Ti5NiPd2Si8 [Pm] was studied in GGA-PBE, where its mixing enthalpy with respect to Pm Ti5Pd3Si8 and Pm Ti5Ni3Si8 equals 12.59 meV/atom.